Computed values

We ran r2SCAN on an O atom (bonded to 3 In; to 4 In without the defect; 3.58 Å from the defect) at interstitial H (charge -1; as a hydroxyl; nearest metals In at 2.3 Å, In at 2.7 Å, In at 2.7 Å, In at 2.8 Å and In at 3.1 Å) in a-In2O3 (remark: not checked against measurements; a learned potential made the glass; it may ionize in a larger cell; metals trap two of the electrons, and in HSE06 such forms are almost never as stable as charge +1; includes a lasting rearrangement of the glass; without the cell's charged background, about 0.2 eV higher per unit of positive charge; with the core hole its sign may differ) and found that its initial-state O 1s binding energy relative to the average for oxygen in the defect-free film is -0.41 eV and its initial-state O 1s core-level binding energy shift relative to the same atom in the defect-free structure is -0.42 eV.
We ran optB88-vdW//rev-vdW-DF2 on loss of one H atom from adsorbed C2H2 to the surface, forming CHC* and H*, on Al-terminated NiAl(100) (remark: the same calculation in rev-vdW-DF2 missed its lab check) and found that its Ea from the adsorbed reactant is 1.45 eV and its apparent activation barrier, referenced to the gas-phase reactant is -1.70 eV.
When the reaction NH2N(CH3)2(g) → NH2* + N(CH3)2* (dissociative adsorption; NH2 goes to the In rest atom and N(CH3)2 to the In adatom) at an adatom and the nearest rest atom (bare In and bare In) on In-adatom-stabilized clean InN(0001)-(2×2) surface (1.30 nm² cell) is calculated with r2SCAN+rVV10 (remark: this method missed its lab check on barriers; its electronic state is in doubt; the surface has already gained unpaired spins), the ΔE‡ (from the adsorbed state) is 0.82 eV.
We ran r2SCAN-D4/SMD//B3LYP-D4 on the aqueous cleavage of the Si-N bond of Si(NH2)3-NHSiH3 (a cluster model of silicon nitride) by water (helped by H3PO4) (3 further explicit waters, etchant at 1 mol/L, associative path) (remark: this method missed its lab check; in ωB97M-V/SMD it lies below a neighboring minimum, so is no barrier from that side) and found that its free energy of the third activated complex (H transfer) relative to the sum of the individual reactant free energies at 25 °C is -57.7 kJ mol⁻¹.
We ran r2SCAN + Kubo-Greenwood on PBEsol geometries on randomly placed F atoms on Ir sites in AlIr (Pm-3m) (11.8 per 100 lattice sites, or 24% of the Ir sites, atoms at rest, averaged over directions) (remark: spin-orbit coupling, which is left out, would probably raise it; the lattice partly rebuilt itself on relaxing; not fully relaxed) and found that its residual electrical resistivity is 189 μΩ cm and its specific residual resistivity of the defects ρ0/c is 16 μΩ cm per % of sites.
We ran TASK on O interstitial near the SiO2–Si(001) interface (0.4 Å into the Si from interface 1, bonded to 2 Si at charge +2, bonded to 2 Si at charge -2) (remark: one site in one model; includes a wider rearrangement of the stack; the defect moves or rebonds away from this site; its depth differs with its charge; the same calculation in HSE06 missed its lab check) and found that its effective correlation energy U_eff at charge state +1 is -2.48 eV.
When an O vacancy with added F near the interface of Al2O3 on Ge(001) (0.4 Å into the amorphous Al2O3 from interface 1, the upper (001) face of Ge against Al2O3) is calculated with HISS (remark: one site in one model; one charge is only metastable; includes a wider rearrangement of the stack; its depth differs with its charge; the same calculation in HSE06 missed its lab check), the Fermi energy relative to the Ge VBM at which charge states -1 and -2 are equally stable is 1.29 eV and the Fermi energy relative to the Ge VBM at which charge states -1 and -3 are equally stable is 1.15 eV.
When the reaction O-H* + GaCl3 → O-GaCl2* + HCl (first ligand exchange) on hydroxylated rutile SnO2(110) with terminal OH at 4.7 nm⁻² and bridging OH at 4.7 nm⁻² (1.29 nm² cell) is calculated with r2SCAN+rVV10 (remark: sensitive to the slab's thickness), the new Ga-O bond length in the product is 1.80 Å.
We ran PBEsol on rescaled r2SCAN geometries on a free-standing 0.5 nm thick (0001) film of Al3Cu2 (P-3m1) (5 atomic layers, both faces Al-terminated and cut 0.95 Å above the next Cu layer) and found that its Fermi-level DOS per atom is 0.460 states/(eV atom).
When gaseous TiCl(NH3) (name: amminechlorotitanium) is calculated with G0W0@ωB97X-D3(BJ)//ωB97X-D3(BJ) (remark: not checked against measurements; a ground state's spin is unsure), the EB of occupied level 1 (numbered from the HOMO, degenerate levels grouped) is 5.9 eV, the EB of occupied level 2 (numbered from the HOMO, degenerate levels grouped) is 6.2 eV, the EB of occupied level 3 (numbered from the HOMO, degenerate levels grouped) is 10.0 eV, the EB of occupied level 4 (numbered from the HOMO, degenerate levels grouped) is 10.6 eV, the EB of occupied level 5 (numbered from the HOMO, degenerate levels grouped) is 14.1 eV and the EB of occupied level 6 (numbered from the HOMO, degenerate levels grouped) is 18.8 eV.
When an O atom (bonded to 2 In and 2 Zn; 3.60 Å from the defect) at interstitial H (charge +1; as a hydroxyl; nearest metals Zn at 2.3 Å, Zn at 2.4 Å, In at 2.5 Å, Zn at 2.5 Å and Zn at 2.6 Å) in amorphous In-Zn oxide (In:Zn = 1:2) is calculated with HSE06 on r2SCAN geometries (remark: such values missed their lab check; a learned potential made the glass), the ¹⁷O C_Q is 2.67 MHz.
We ran binary-encounter-Bethe (BEB) theory on G0W0 levels//ωB97X-D3(BJ) on gaseous ScCl3(thf) (name: trichloro(tetrahydrofuran)scandium) (remark: not checked against measurements) and found that its kiz (Maxwellian, Te = 2 eV) is 4.9e-16 m³/s, its kiz (Maxwellian, Te = 3 eV) is 4.7e-15 m³/s, its kiz (Maxwellian, Te = 5 eV) is 3.3e-14 m³/s and its kiz (Maxwellian, Te = 10 eV) is 1.8e-13 m³/s.
When a single Pd-for-Ta substitution in the uppermost atomic plane of Ta(110) is calculated with BEEF-vdW on rescaled rev-vdW-DF2 geometries (remark: the same calculation in rev-vdW-DF2 missed its lab check on pure metals), the substitution energy E_sub (Pd on the Ta site, elemental solid reference states) is -1.12 eV and the segregation energy relative to the equivalent site 4.6 Å below the surface (negative if this site is favored) is -0.50 eV.
We ran PBEsol ΔSCF on HSE06+D3(BJ) geometries on a Hf atom (bonded to 5 O at 1.91 to 2.18 Å and 1 Cl at 2.74 Å; bonded to the added Cl; 2.3 Å into the amorphous HfO2 from the interface) at an O dangling bond (backed by two Hf) with Cl in place of the O (charge 0; 1.0 Å into the amorphous HfO2 from the interface) in a stack of amorphous HfO2 on monolayer WS2 (remark: atoms' shifts narrowly missed their lab check; one small model of the interface; the frozen core made Hf's shifts 21% too large in test molecules) and found that its Hf 4f CLS vs. the same atom with the defect absent is -0.02 eV, its Hf 4f core-level shift in the initial-state approximation, with respect to the same atom in the absence of the defect is 0.02 eV and its contribution of final-state screening to the hafnium 4f XPS shift compared with the same atom without the defect is -0.04 eV.
When migration of the chromium interstitial in Si2Zr (Cmcm) (axes c < a < b) is calculated with optB86b-vdW on r2SCAN geometries (remark: not checked against measurements), the barrier to migration parallel to the (010) plane is 3.65 eV, the upper bound on the migration barrier for three-dimensional diffusion is 5.59 eV and the dissolution energy of Cr at the rate-limiting saddle point (reference: bulk chromium) is 4.10 eV.
We ran r2SCAN-D4/SMD//B3LYP-D4 on HF-induced splitting of Cd(OH)(H2O)2-SH (CdS model cluster) at its Cd–S bond under aqueous conditions (3 further explicit waters, etchant at 1 mol/L, a path on which the metal first binds the new group) (remark: this method missed its lab check; includes the metal's uptake of water; the metal may hold too few waters) and found that its free energy of the pre-reaction complex with respect to the isolated reactants at 25 °C is -42.6 kJ mol⁻¹, its first transition-state free energy referenced to the reactants at infinite separation (cadmium–fluorine bond formation, 25 °C) is -33.0 kJ mol⁻¹, its ΔG of the intermediate vs. separated reactants (bond intact, new ligand other than H2O on the metal, 25 °C) is -43.5 kJ mol⁻¹, its G_rel(TS2) at 25 °C (Cd–S bond rupture, isolated reactants = 0) is 17.3 kJ mol⁻¹ and its G_rel of the product complex (25 °C, reference: infinitely separated reactants) is 9.5 kJ mol⁻¹.
When the gas-phase oxidative addition Ir(EtCp) + HBr → IrH(EtCp)Br is calculated with ωB97M-V//ωB97X-D3(BJ) (remark: this method missed its lab check on transition metals' reaction enthalpies; strong spin-orbit coupling is left out), the molar reaction enthalpy ΔrH at T = 298 K is -363.8 kJ mol⁻¹, the Gibbs free energy of the products relative to the reactants at 100 °C and 1 bar is -301.3 kJ mol⁻¹, the Gibbs free energy of the products relative to the reactants at 200 °C and 1 bar is -284.0 kJ mol⁻¹, the Gibbs free energy of the products relative to the reactants at 300 °C and 1 bar is -266.7 kJ mol⁻¹ and the Gibbs free energy of the products relative to the reactants at 400 °C and 1 bar is -249.4 kJ mol⁻¹.
We ran RPBE//rev-vdW-DF2 on the reaction RuH(PF3)4* → RuH(PF3)3* + PF3* on Al/Ru-terminated RuAl(110) (remark: this method puts whole depositions too far uphill) and found that its reaction energy at infinite separation of the adsorbed species is -1.52 eV.
When In6 cluster adsorbed on clean TaC(100) (lowest flat-lying form) is calculated with r2SCAN+rVV10, the minimum intra-cluster In-In bond length is 3.14 Å, the shortest distance to a surface C atom is 2.38 Å, the Bader net charge on the supported cluster (positive = electron-deficient) is 0.83 e, the cluster net spin magnetic moment from Hirshfeld analysis is 0.0 μB and the E_adh, frozen free-cluster reference (positive = bound) is 9.77 eV.
When a ferroelectric Pca2_1 ZrO2(111) film sandwiched between Ru(0001) electrodes under short-circuit conditions (6 cation planes thick, hcp Ru strained to fit the film, abrupt single-domain model, polarization counted from cubic fluorite, with 1/2 F added for each outermost cation at its top interface, polarized toward the top interface) is calculated with r2SCAN+rVV10 (remark: not checked against measurements; the film became distorted at an interface), the mid-film out-of-plane polarization as a fraction of the bulk value is 126 %.
When Al on Ga's site next to a vacancy of Ga in InGaZnO4 (P2/m) (with its cations ordered, net spin 1 μB at charge 0 and 0 μB at charge -1) is calculated with HISS (remark: one charge is never the lowest (negative U); this method missed its lab check), the (−/0) thermodynamic transition level above the valence band edge is 2.45 eV and the (−/0) thermodynamic transition level below the conduction band edge is 1.60 eV.
When an extra V atom in amorphous Si3N4 (mean over cells' lowest sites) is calculated with PBEsol on r2SCAN geometries (remark: not checked against measurements; a learned potential made the glass; the guest binds to a flaw of the glass in some cells; charge or spin leaves the guest in some cells; this method may prefer other sites; inside a band), the (3+/4+) thermodynamic transition level above the valence band edge is -0.76 eV.
When the reaction Hf-O + H2 → Hf-H + H-O of one molecule with one Hf-O bond in Hf2Si2O5N2 (amorphous) (at one 2.17 Å bond picked as typical, with the attacked Hf bonded to 6 O and 1 N, and the leaving O to 1 Si and 2 Hf at angles of 98° and 121° to the bond) is calculated with PBE0-D3(BJ) on r2SCAN+rVV10 geometries (remark: barely checked against measurements; a learned potential made the glass; other bonds change too; probably about 0.2 eV too low, to judge by coupled cluster on molecules; the search is unsure in glasses with a metal; the attacked bond doesn't fully break), the TS energy (relative to the isolated molecule and bare glass) is 1.70 eV.
We ran HSE06 on Os on Ti's site in rutile TiO2 (P42/mnm) (charge 0, spin 1, about D2h symmetry, nucleus: Ti with 6 O at 1.91 to 2.00 Å, 3.59 Å from the atom with the most spin, mean of 4 alike) (remark: not checked against measurements) and found that its ⁴⁷Ti quadrupolar coupling constant is -18.8 MHz and its electric field gradient asymmetry parameter is 0.31.
We ran HSE06 on an In vacancy near the interface of HfO2 on In-terminated InAs(001) (1.0 Å into the InAs from interface 2, the lower cation-terminated (001) face of InAs against HfO2, at a site bonded to 2 As + 2 O) (remark: one site in one model; the defect moves or rebonds away from this site) and found that its net spin moment, q = +1 is 0.00 μB and its shortest O-As internuclear distance across the vacancy with the defect in charge state +1 is 1.77 Å.
We ran ωB97X-D3(BJ) on the gas-phase abstraction Nb((CH3)3CN)(N(CH3)2)3 + CH3 → Nb(CH3C(CH2)(CH3)N)(N(CH3)2)3 + CH4 and found that its Hirshfeld partial charge on the Nb atom of the first product is 0.78 e, its C-H distance (new bond, second product) is 1.10 Å, its BO_Mayer(C–H) of the new bond in product 2 is 1.00 and its Hirshfeld charge on C in the second product is -0.17 e.
We ran HSE06 on Hg_Ge in rutile GeO2 (net spin 2 μB at charge 0 and 1 μB at charge -1) (remark: such values missed their lab check) and found that its free-to-bound emission linewidth at 0 K (electron capture in charge state 0) is 0.60 eV and its PL FWHM (0 K, hole capture, initial charge -1) is 0.56 eV.
We ran LAK on r2SCAN geometries on a Zn atom (bonded to 4 O; 3.17 Å from the defect) at interstitial H (charge +1; as a hydroxyl; nearest metals Zn at 2.4 Å, Zn at 2.5 Å, Zn at 2.6 Å, Ga at 2.9 Å and Zn at 3.2 Å) in amorphous In-Ga-Zn oxide (In:Ga:Zn = 2:1:3) (remark: such values missed their lab check; a learned potential made the glass; includes a lasting rearrangement of the glass) and found that its zinc-67 quadrupolar coupling C_Q is -21.0 MHz.
We ran r2SCAN on V_Ga near the interface of SiO2 on polar Al0.25Ga0.75N surfaces (3.2 Å into the Al0.25Ga0.75N from interface 1, the metal face, (0001), of Al0.25Ga0.75N against SiO2, at a site bonded to 4 N) (remark: one site in one model; not converged with the cell's size; the same calculation in HSE06 missed its lab check) and found that its -2/-3 trap level above the Al0.25Ga0.75N valence band edge is 2.35 eV.
We ran TASK on r2SCAN+rVV10 geometries on 2H-MoTe2 (space group P63/mmc) with Sb replacing 2.08% of the Te atoms (5.4×10²⁰ cm⁻³) (bulk layered crystal, periodic array of neutral dopants, at the undoped r2SCAN+rVV10 lattice, no spin-orbit coupling) (remark: not checked against measurements) and found that its valence band maximum minus Fermi energy for the pristine crystal with an equal number of holes in the rigid-band picture is 0.131 eV and its rigid-band density of states at the Fermi level of the undoped host at the same hole concentration is 7.9e+21 per eV per cm³.
When the reaction Ta((CH3)3CN)(N(CH3)2)2(NH2)* → Ta((CH3)3CN)(N(CH3)2)2* + NH2* on N-terminated ε-TaN(10-11) is calculated with rev-vdW-DF2 (remark: the barrier may be far too high, as the path may not begin at the reactant's lowest pose), the tantalum-nitrogen distance in the activated complex (bond being broken) is 3.22 Å, the modulus of the imaginary harmonic frequency of the transition structure on a rigid slab is 121 cm⁻¹, the net charge on the adsorbate at the saddle point (Bader partitioning) is -0.31 e and the zero-point energy contribution to the forward activation barrier is -0.12 eV.
We ran HSE06 on Y_Al-O_i in alpha-Al2O3 (R-3c) (in its lowest form at each charge) (remark: not checked against measurements) and found that its defect relaxation volume for q = 0 is 23.0 Å^3, its slope of the defect formation energy versus biaxial strain in the (001) plane (tensile positive) for charge state 0 is -687 meV/%, its strain sensitivity of the defect formation energy under [100] uniaxial tensile stress, signed minimum over orientations (q = 0) is -366 meV/% and its strain sensitivity of the defect formation energy under [100] uniaxial tensile stress, signed maximum over orientations (q = 0) is -146 meV/%.